Simulation summary

When the Li-Mn pair (LiGa–MnGa) in GaN (charge 0, spin 1, about Cs symmetry, nucleus: Mn with 4 N at 1.71 to 1.84 Å, part of the defect and with the most spin) is calculated with PBEsol on HSE06 geometries (remark: not checked against measurements; the sign means little, as η is near 1), the CQ(⁵⁵Mn) is 14.1 MHz.